Ba2SnTiO6 (Amm2, orthorhombic) / HSE06+D3(BJ)-ATM / calculated band gap 3.9 eV
ScInN2 (P-3m1) / HSE06 / calculated band gap 1.8 eV
wurtzite boron nitride, (0001)-plane biaxial strain: -3% / GW (G₀W₀@PBE) / calculated band gap 6.4 eV; vs measured: unstrained BN (phase not stated): band gap 6.4 eV (300 K, indirect)
β-sodium disulfide, +0.5% [0001] uniaxial strain / HSE06 / calculated band gap 2.3 eV